According to BLYP, substitutional Sn (Sn_Ag) in Ag (sublattice concentration 1/27) (remark: doubtful) has a substitutional energy of 0.3 eV.